{"formula": "HgMg7S6Se2", "sg": "P3m1", "xc": "HSE06", "ΔH_f [eV/atom]": -1.3}
{"formula": "Lu2CN2O2", "sg": "P63/mmc", "case": "on the lattice of In2CN2O2", "xc": "PBEsol", "orientationally averaged effective hole mass (harmonic average) [m0]": 2.067, "polycrystalline shear modulus in the Voigt-Reuss-Hill approximation [GPa]": 25.59, "E_VRH [GPa]": 72.95, "elastic stiffness coefficient c11 [GPa]": 232.7, "elastic stiffness coefficient c12 [GPa]": 128.9}
{"formula": "TiRu4Ge3", "sg": "I4/mmm", "xc": "r2SCAN", "ΔH_f [eV/atom]": -0.5}
{"formula": "Sc3CuGa3Ge2", "sg": "P-62m", "xc": "r2SCAN", "average DOS within approximately ±0.2 eV of the Fermi level [states/eV per atom]": 0.444}
{"formula": "CrIr4", "sg": "I4/m", "xc": "MACE-MPA-0 (machine-learned potential)", "remark": "without LO-TO splitting", "highest-frequency Γ mode without LO–TO splitting [cm^-1]": 200}
{"formula": "Ni6IrCo", "sg": "P4/mmm", "xc": "OFR2", "remark": "doubtful: it includes the strain energy of another functional's geometry", "ΔH_f [eV/atom]": 0.0}
{"formula": "ZrSnPt3Se10", "sg": "P3m1", "case": "(0001) biaxial strain, ε = -0.8%", "xc": "GFN1-xTB (tight binding)", "remark": "doubtful: it relaxed to a cell whose proportions differ from the given one's by over 8%", "average DOS within approximately ±0.4 eV of the Fermi level [states/eV per atom]": 0.556, "strain energy [meV atom⁻¹]": 0.911, "mean in-plane normal stress in the tension-positive convention [GPa]": -0.748}
{"formula": "Ta2WB6", "sg": "R-3m", "case": "-1% [11-20] uniaxial strain", "xc": "LAK", "average DOS within approximately ±0.2 eV of the Fermi level [states/eV per atom]": 0.329}
{"formula": "Ta3NbO6", "sg": "P-1", "xc": "HSE06", "calculated E_g [eV]": 0.9}
{"formula": "Ge5S2SeTe2", "sg": "R-3m", "xc": "r2SCAN", "mean atomic volume [Å³ per atom]": 23}
{"formula": "AuVS2", "sg": "R-3m", "case": "15 GPa", "xc": "r2SCAN", "average DOS within approximately ±0.2 eV of the Fermi level [states/eV per atom]": 0.384, "Fermi velocity averaged over the Fermi surface [10⁵ m/s]": 4.136}
{"formula": "HfNbLiCuSn4", "sg": "Pmm2", "xc": "AM05", "remark": "doubtful: it includes the strain energy of another functional's geometry", "ΔH_f [eV/atom]": -0.2}